{"compound": "clean mixed-dimer InP(001)-(2×4) surface", "system": "reaction H2O(g) → OH* + H* (dissociative adsorption; OH goes to the In atom and H to the P atom) at the two atoms of one dimer (bare In and bare P), 2.77 nm² cell", "method": "r²SCAN+rVV10", "remark": "this method missed its lab check on barriers", "activation barrier relative to the adsorbed state [eV]": 0.89, "ETS − E(separated reactants) [eV]": 0.26, "activation energy of the reverse reaction [eV]": 0.73}
{"compound": "gas-phase reaction GeH4 + NH3 → GeH3(NH2) + H2", "method": "transition-state theory on ωB97M-V//PBE0-D3(BJ)", "remark": "not checked against measurements; the barrier from the reactants' complex may be much higher", "lg(k′/s⁻¹) at 200 °C and 100 Pa coreactant partial pressure, pseudo-first-order": -20.0, "lg(k′/s⁻¹) at 300 °C and 100 Pa coreactant partial pressure, pseudo-first-order": -15.8, "lg(k′/s⁻¹) at 400 °C and 100 Pa coreactant partial pressure, pseudo-first-order": -12.9}